Q: What does spin-polarized r²SCAN+rVV10 on geometries relaxed without spin give for a short-circuited TiN(111)/Hf0.5Zr0.5O2(001)/TiN(111) capacitor with a polar Pca2_1 film and Ti-terminated electrodes (8 cation planes thick, ordered alloy, rock-salt TiN strained to fit the film, abrupt single-domain model, polarization counted from cubic fluorite, with Zr in place of all the outermost cations at its top interface, polarized toward the top interface) (remark: the same calculation in HSE06 missed its lab check; electrons in the film probably pin an interface's barrier)?
A: The φ_Bn at the interface where P points from the electrode into the film is 0.78 eV, the conduction-band offset from the electrode Fermi level (P toward the interface) is 0.35 eV, the depth of the valence-band maximum below the electrode Fermi level (P away from the interface) is 3.81 eV and the hole barrier height for polarization directed toward the interface is 4.25 eV.

Q: What does spin-polarized r²SCAN+rVV10 on geometries relaxed without spin give for a shorted capacitor of polar (Pca21) Hf0.5Zr0.5O2 (001) on Ti-ended TiN(111) and under Al(111) (8 cation planes thick, ordered alloy, rock-salt TiN and fcc Al strained to fit the film, abrupt single-domain model, polarization counted from cubic fluorite, polarized away from the top interface) (remark: the same calculation in HSE06 missed its lab check; the top electrode is strained by up to 6.9%; an electrode reconstructed; the film became distorted at an interface)?
A: The φ_Bn at the interface where P points from the electrode into the film is 1.28 eV, the conduction-band offset from the electrode Fermi level (P toward the interface) is 0.38 eV, the depth of the valence-band maximum below the electrode Fermi level (P away from the interface) is 3.27 eV and the hole barrier height for polarization directed toward the interface is 4.17 eV.

Task: estimate the PBEsol with a finer k-mesh on r²SCAN+rVV10 geometries result for a polar Pca2_1 Hf0.5Zr0.5O2(001) slab between the (110) faces of two gold electrodes shorted together (8 cation planes thick, ordered alloy, fcc Au strained to fit the film, abrupt single-domain model, polarization counted from cubic fluorite) (remark: the same calculation in HSE06 missed its lab check; the electrode is strained by up to 6.0%; an electrode reconstructed).
Answer: φ_Bn at the interface where P points from the electrode into the film 2.75 eV, conduction-band offset from the electrode Fermi level (P toward the interface) 2.84 eV, depth of the valence-band maximum below the electrode Fermi level (P away from the interface) 1.35 eV and hole barrier height for polarization directed toward the interface 1.27 eV

Q: What does RPBE on r²SCAN+rVV10 geometries give for a polar Pca2_1 Hf0.5Zr0.5O2(001) slab between the (110) faces of two molybdenum electrodes shorted together (8 cation planes thick, ordered alloy, bcc Mo strained to fit the film, abrupt single-domain model, polarization counted from cubic fluorite, with Zn in place of all the outermost cations and 1 O removed for each outermost cation at its top interface, polarized away from the top interface) (remark: the same calculation in HSE06 missed its lab check)?
A: The φ_Bn at the interface where P points from the electrode into the film is 2.18 eV, the conduction-band offset from the electrode Fermi level (P toward the interface) is 1.20 eV, the depth of the valence-band maximum below the electrode Fermi level (P away from the interface) is 2.00 eV and the hole barrier height for polarization directed toward the interface is 2.98 eV.

Q: What does TASK on r²SCAN+rVV10 geometries give for a shorted capacitor of polar (Pca21) ZrO2 (001) between Mo(110) electrodes (8 cation planes thick, bcc Mo strained to fit the film, abrupt single-domain model, polarization counted from cubic fluorite, with 1/2 H added for each outermost cation at its top interface, polarized toward the top interface) (remark: the same calculation in HSE06 missed its lab check)?
A: The φ_Bn at the interface where P points from the electrode into the film is 1.71 eV, the conduction-band offset from the electrode Fermi level (P toward the interface) is 1.59 eV, the depth of the valence-band maximum below the electrode Fermi level (P away from the interface) is 3.41 eV and the hole barrier height for polarization directed toward the interface is 3.53 eV.

Q: What does PBEsol on r²SCAN+rVV10 geometries give for a short-circuited Zr(0001)/wurtzite Al0.75Y0.25N(0001)/Zr(0001) capacitor (8 cation planes thick, ordered alloy with zigzag chains of the rarer cation, hcp Zr strained to fit the film, single domain) (remark: the same calculation in HSE06 missed its lab check; an interface reacted; a band edge is near the Fermi level in r2SCAN+rVV10, so carriers may spill into the film)?
A: The φ_Bn at the interface where P points from the electrode into the film is 0.00 eV, the conduction-band offset from the electrode Fermi level (P toward the interface) is 1.11 eV, the depth of the valence-band maximum below the electrode Fermi level (P away from the interface) is 2.72 eV and the hole barrier height for polarization directed toward the interface is 1.61 eV.

Task: estimate the TASK on r²SCAN+rVV10 geometries result for a polar Pca2_1 HfO2(111) slab between the (0001) faces of two ruthenium electrodes shorted together (6 cation planes thick, hcp Ru strained to fit the film, abrupt single-domain model, polarization counted from cubic fluorite, with 1 O removed for each outermost cation at its top interface, polarized toward the top interface) (remark: the same calculation in HSE06 missed its lab check).
Answer: φ_Bn at the interface where P points from the electrode into the film 2.46 eV, conduction-band offset from the electrode Fermi level (P toward the interface) 1.96 eV, depth of the valence-band maximum below the electrode Fermi level (P away from the interface) 3.32 eV and hole barrier height for polarization directed toward the interface 3.82 eV

Q: What does r²SCAN+rVV10 give for a polar Pca2_1 HfO2(001) slab between the (110) faces of two molybdenum electrodes shorted together (8 cation planes thick, bcc Mo strained to fit the film, abrupt single-domain model, polarization counted from cubic fluorite, with 1/2 H added for each outermost cation at its top interface, polarized toward the top interface) (remark: the same calculation in HSE06 missed its lab check)?
A: The φ_Bn at the interface where P points from the electrode into the film is 1.93 eV, the conduction-band offset from the electrode Fermi level (P toward the interface) is 2.25 eV, the depth of the valence-band maximum below the electrode Fermi level (P away from the interface) is 3.04 eV and the hole barrier height for polarization directed toward the interface is 2.72 eV.

Task: estimate the PBEsol with a finer k-mesh on r²SCAN+rVV10 geometries result for the Mo(110)/w-Al0.67Sc0.33N(0001)/Mo(110) capacitor in short circuit (8 cation planes thick, ordered alloy with zigzag chains of the rarer cation, bcc Mo strained to fit the film, abrupt single-domain model, with 1/3 H added for each outermost cation at its top interface, polarized away from the top interface) (remark: the same calculation in HSE06 missed its lab check).
Answer: φ_Bn at the interface where P points from the electrode into the film 0.85 eV, conduction-band offset from the electrode Fermi level (P toward the interface) 1.15 eV, depth of the valence-band maximum below the electrode Fermi level (P away from the interface) 1.97 eV and hole barrier height for polarization directed toward the interface 1.68 eV

Task: estimate the RPBE on r²SCAN+rVV10 geometries result for a shorted parallel-plate capacitor made of (0001)-oriented WZ Al0.86B0.14N and (111)-oriented, tantalum-terminated TaN electrodes (8 cation planes thick, ordered alloy with zigzag chains of the rarer cation, rock-salt TaN strained to fit the film, single domain) (remark: the same calculation in HSE06 missed its lab check; an interface reacted).
Answer: φ_Bn at the interface where P points from the electrode into the film 1.85 eV, conduction-band offset from the electrode Fermi level (P toward the interface) 1.95 eV, depth of the valence-band maximum below the electrode Fermi level (P away from the interface) 2.68 eV and hole barrier height for polarization directed toward the interface 2.58 eV

Task: estimate the HSE06 band edges on the r²SCAN+rVV10 line-up result for a short-circuited RuO2(100)/Hf0.5Zr0.5O2(001)/RuO2(100) capacitor with a polar Pca2_1 film and O-terminated electrodes (8 cation planes thick, ordered alloy, rutile RuO2 strained to fit the film, abrupt single-domain model, polarization counted from cubic fluorite, with 1/2 H added for each outermost cation at its top interface, polarized away from the top interface) (remark: this method missed its lab check; sensitive to spin).
Answer: φ_Bn at the interface where P points from the electrode into the film 3.55 eV, conduction-band offset from the electrode Fermi level (P toward the interface) 2.42 eV, depth of the valence-band maximum below the electrode Fermi level (P away from the interface) 2.20 eV and hole barrier height for polarization directed toward the interface 3.32 eV

Task: estimate the r²SCAN+rVV10 result for a shorted parallel-plate capacitor made of (0001)-oriented WZ Al0.67Sc0.33N and (111)-oriented, titanium-terminated TiN electrodes (8 cation planes thick, ordered alloy with zigzag chains of the rarer cation, rock-salt TiN strained to fit the film, single domain, with In in place of all the outermost cations at its top interface, polarized toward the top interface) (remark: the same calculation in HSE06 missed its lab check; the electrode is strained by up to 5.6%; an interface reacted).
Answer: φ_Bn at the interface where P points from the electrode into the film 0.49 eV, conduction-band offset from the electrode Fermi level (P toward the interface) 1.16 eV, depth of the valence-band maximum below the electrode Fermi level (P away from the interface) 2.73 eV and hole barrier height for polarization directed toward the interface 2.06 eV